Calculated properties

At the r²SCAN level, P substituting for Ti at the (101) twin boundary in C54 TiSi₂ (1.24 nm⁻² solute, setting a < b < c) (remark: not checked against measurements) shows a most-stable-site segregation energy, bulk TiSi₂ same-site reference, negative when bound of -0.56 eV.